ScInN<sub>2</sub> in P4/mmm
functional: HSEsol
calculated smallest direct gap: 1.700 eV

GaLuO<sub>3</sub> in R32
functional: r2SCANh
calculated smallest direct gap: 4.443 eV